DFT results

formula, system, theory, remark, result
C on Si's site near the interface of SiO2 on 4H-SiC(11-20), "0.6 Å into the amorphous SiO2 from interface 2, at a site bonded to 1 C + 3 O", HISS, one site in one model; involves a charge that breaks a bond of the interface's own; the same calculation in HSE06 missed its lab check, defect level (0/-1) above E_V of 4H-SiC 2.78 eV
C-site vacancy in the interface region of Al2O3 on a 4H-SiC(0001) substrate, "1.4 Å from the Al2O3/4H-SiC(0001) interface (Si face, interface 1), on the SiC side, site bonded to 4 Si", HISS, one site in one model; the defect moves or rebonds away from this site; not converged with the cell's size; the same calculation in HSE06 missed its lab check, defect level (+4/+2) above E_V of 4H-SiC 0.60 eV